Computed values

ordered NiGe₀.₅Si₀.₅ (space group P2₁/m), (010) face, film 3.4 angstroms in thickness / PBE / mean distance to the closest neighbouring atom 2.248 Å / slab thickness between the outermost nuclei 2.938 Å / minimum nearest-neighbour distance 2.212 Å
Co3NiSi8 (space group Cmmm), Au substituting for Co (site 2 of 2), 1 in 6 / AM05 / electronic density of states near the Fermi level (within about 0.4 eV) 0.203 states/eV per atom
TaNbC, (11-20) film, about 9 Å thick / PBE / WF 3.5 eV
Ni2B (space group I4/mcm), (101) surface, 8.0 Å film / LDA (remark: doubtful: it includes the strain energy of another functional's geometry) / surface energy σ 2.9 J/m^2